Simulation summary

Q: What does HSE06 give for near-interfacial V_O with a neighboring 2 O → 2 N substitution in the a-SiO<sub>2</sub>/a-InGaZnO<sub>4</sub> stack (model 2) (z = 3.2 Å into amorphous InGaZnO<sub>4</sub>, with z = 0 at interface 1) (remark: one site in one model; a metastable level; a nearby site is lower; a lower state of another sort isn't counted; includes a wider rearrangement of the stack; this method missed its lab check)?
A: The (+1/0) charge transition level above the a-InGaZnO<sub>4</sub> VBM is 1.43 eV.